crystal & system & theory & remark & result \\
\hline
near-interface V_O–H defect in the o-Hf$_{0.5}$Zr$_{0.5}$O$_2$(100)/a-SiO$_2$ stack & in orthorhombic Hf$_{0.5}$Zr$_{0.5}$O$_2$, 3.0 Å from interface 1 & DFT-HSE06 & one site in one model; this method missed its lab check & position of the +1/0 level above the valence-band top of orthorhombic Hf$_{0.5}$Zr$_{0.5}$O$_2$ 4.95 eV \\
O vacancy decorated with 2 F atoms in the interfacial region of orthorhombic Hf$_{0.5}$Zr$_{0.5}$O$_2$(100) on amorphous Al$_2$O$_3$ & 0.0 Å deep in a-Al$_2$O$_3$, measured from interface 1 & DFT-HSE06 & one site in one model; the glass itself may hold the carrier; this method missed its lab check & position of the 0/-2 level above the valence-band top of orthorhombic Hf$_{0.5}$Zr$_{0.5}$O$_2$ 5.37 eV \\